crystal; space group; case; method; remark; result
amorphous 1:4:1 indium-gallium-zinc oxide; -; O atom (bonded to 1 In and 2 Ga at 1.84 to 2.15 Å), quenched sample no. 8, free of defects; HSE06 on r²SCAN geometries; "such values missed their lab check; a learned potential made the glass"; C_Q (e²qQ/h) of ¹⁷O 6.55 MHz
GaP; -; substitutional Hg on the Ga site, charge 0, spin 1/2, about Cs symmetry, nucleus: P with 3 Ga at 2.32 to 2.35 Å and 1 Hg at 2.48 Å, 4.05 Å from the atom with the most spin, mean of 2 alike; HSE06 hybrid DFT; "probably depends on the cell's size; sensitive to the k-mesh; the isotropic part lacks core polarization"; "³¹P Fermi contact hyperfine constant 10.6 MHz; ³¹P dipolar HFC A_dip (A∥ = A_iso + 2A_dip) 23.5 MHz"
gas-phase formation of TaH₄F and AlH₂F from TaH₃F₂ and AlH₃ via ligand exchange; -; -; collision-limit rate theory on r²SCAN-D4//ωB97X-D3(BJ); "not checked against measurements; no saddle was found, and the real rate may be far lower; the pair may be trapped as a complex"; "upper bound on log10(k_∞/cm³ molecule⁻¹ s⁻¹) at 100 °C -15.2; upper bound on log10(k_∞/cm³ molecule⁻¹ s⁻¹) at 200 °C -13.6; upper bound on log10(k_∞/cm³ molecule⁻¹ s⁻¹) at 300 °C -12.6; upper bound on log10(k_∞/cm³ molecule⁻¹ s⁻¹) at 400 °C -11.8"
aqueous oxidation of the Si-P bond of SiH2(OH)-PH2 (a cluster model of phosphorus-doped silicon) by H2O2; -; 3 further explicit waters, etchant at 1 mol/L, a second alternative to the lowest path found, multistep oxidation; r²SCAN-D4/SMD//B3LYP-D4; this method missed its lab check; Δ‡G at 25 °C (greatest increase from the reactants or any preceding local minimum) 65.2 kJ/mol
the product complex of the gas-phase ligand exchange AlH(CH3)2 + SnCl4 → AlH(CH3)Cl + Sn(CH3)Cl3; -; singlet; PBE0-D3(BJ)//ωB97X-D3(BJ); not checked against measurements; enthalpy minus the summed enthalpies of the isolated reactants, all at 298 K -156.0 kJ/mol
HfO₂; #29; substitutional Sr on the Hf site complexed with substitutional Ti on the Hf site, most stable geometry for each charge state; HSE06 hybrid DFT; "the pair may not be bound; the supercell may bias an open shell's anisotropy; not checked against measurements"; "hydrostatic strain-induced shift in formation energy for charge state q = -4 at ΔV/V = -1.5%, with E_F at the valence band maximum 415 meV; hydrostatic strain-induced shift in formation energy for charge state q = -4 at ΔV/V = +1.5%, with E_F at the valence band maximum -395 meV; change in defect formation energy at -2% biaxial strain in the (001) plane for charge state -4, with the Fermi level at the VBM 497 meV; change in defect formation energy at +2% biaxial strain in the (001) plane for charge state -4, with the Fermi level at the VBM -603 meV; ΔE_f (q = -4, E_F = E_VBM) at -1% strain under uniaxial stress along [100] 20 meV; ΔE_f (q = -4, E_F = E_VBM) at +1% strain under uniaxial stress along [100] -25 meV"
cyclo[CH(CH₂CH₃)CH₂CH₂CH₂CH₂](ads) on Rh(100); -; -; rev-vdW-DF2; this method missed its lab check on binding energies; "harmonic-oscillator adsorption free energy at 10 Pa, 200 °C 0.30 eV; harmonic-oscillator adsorption free energy at 10 Pa, 300 °C 0.56 eV; harmonic-oscillator adsorption free energy at 10 Pa, 400 °C 0.81 eV"
(1-100) GaN capped with SiO₂; -; "O atom (bonded to 2 Si at 1.62 Å with an angle of 142°; 4.8 Å from the defect's centre; 4.1 Å into the amorphous SiO2 from the interface) at an O vacancy (charge 0; 5.5 Å into the amorphous SiO2 from the interface) in a stack"; PBEsol ΔSCF on HSE06 geometries; "atoms' shifts narrowly missed their lab check; one small model of the interface"; "O 1s core-electron binding energy shift (ΔCEBE), zeroed at the interior average of the amorphous SiO₂ film without the defect -0.04 eV; O 1s core-level shift in the initial-state approximation, relative to the average for atoms inside the amorphous SiO₂ in the absence of the defect 0.18 eV; screening contribution to the O 1s binding-energy shift with respect to the average inside the a-SiO₂ without the defect -0.22 eV"
SiH₂Cl₂* → SiH₂Cl* + Cl* step on RhSi(011) with Si termination, MnP prototype, axes b < a < c, and 10.1 F per nm² preadsorbed; -; periodic surface cell of 1.58 square nanometres; RPBE//rev-vdW-DF2; "the layer has a lower arrangement that the search missed; the surface itself rearranges; counts from the reactant's rearranged layer; the top may be too high, as its layer is in a higher form than the reactant's; may include a further rebuilding of the surface; any barrier to entering the layer is left out; only an estimate, as no saddle converged"; E_TS relative to the gas-phase reactant 1.59 eV
bare β-Si3N4(10-10); -; "N atom (in C6H17HfN3; bonded to 2 C and Hf; one of 2 alike) of reacted Hf(NMe2)4 (split into C6H17HfN3 (on N and Si), H (on N) and C2H6N (on Si)), coverage 0.76 per nm²"; PBEsol ΔSCF on r²SCAN+rVV10 geometries; "its lab check passed, but had no case like this; other products may be lower"; "N 1s core-level binding energy (CLBE, from the surface's pre-adsorption vacuum level, aligned to one measured peak) 404.08 eV; ΔE_B(N 1s) relative to the substrate line 0.42 eV"
monoclinic (P21/c) Hf0.5Zr0.5O2 with Ba on 3.12% of the cation sites and Ta on 6.25% of the cation sites; -; stress-free, one quasi-random Zr15Hf14Ta2BaO64 cell; r²SCAN+rVV10; -; "volumetric mass density 8.025 g/cm³; effective polar-mode frequency 335 1/cm"
BH₃(ads) → BH₂(ads) + H(ads) on Mo(321) at an I precoverage of 6.3 nm⁻²; -; periodic surface cell of 1.11 square nanometres; harmonic transition-state theory on rev-vdW-DF2; "this method missed its lab check on clean surfaces' barriers; any barrier to entering the layer is left out"; log10(s_r) at 300 °C, with s_r the reactive sticking coefficient without blocking by the layer 0.0